Formula  System  Functional  Remark  σ_ion (total, electron impact, 10 eV) [Å²]  σ_ion (total, electron impact, 12 eV) [Å²]  σ_ion (total, electron impact, 15 eV) [Å²]  σ_ion (total, electron impact, 20 eV) [Å²]  σ_ion (total, electron impact, 30 eV) [Å²]  σ_ion (total, electron impact, 50 eV) [Å²]
gaseous MoCl(OH)  name: chloro(hydroxo)molybdenum  binary-encounter-Bethe (BEB) theory on G0W0 levels//ωB97X-D3(BJ)  not checked against measurements  0.290  0.911  2.68  5.30  8.55  11.0
gaseous SnH2(C2H4)  name: (ethylene)dihydridotin  binary-encounter-Bethe (BEB) theory on G0W0 levels//ωB97X-D3(BJ)  not checked against measurements  0.713  1.78  3.48  6.22  9.55  11.5
gaseous EtCp  name: ethylcyclopentadienyl radical  binary-encounter-Bethe (BEB) theory on G0W0 levels//ωB97X-D3(BJ)  not checked against measurements  0.563  1.19  3.03  6.89  12.6  17.1
gaseous Zr(OMe)4(PH3)  name: tetramethoxo(phosphine)zirconium  binary-encounter-Bethe (BEB) theory on G0W0 levels//ωB97X-D3(BJ)  not checked against measurements  0.130  1.53  4.25  10.9  20.2  28.0